{"compound": "Sb2S3", "system": "sheet, +4.8% uniaxial strain along a shortest lattice vector", "method": "MS2", "computed E_g^dir [eV]": 0.962}